{"compound": "Mo3PtSeS3Te4", "space_group": "R3m", "method": "PET-MAD-S 1.6 (machine-learned potential)", "cell volume per atom [Å3/atom]": 22.5}
{"compound": "beta-SeO2", "system": "vanadium-for-Se substitution (site 2 of 2), 1/8 substitution", "method": "r2SCAN+rVV10", "remark": "doubtful", "highest spin magnetic moment among all atomic sites [Bohr magnetons]": 0.780}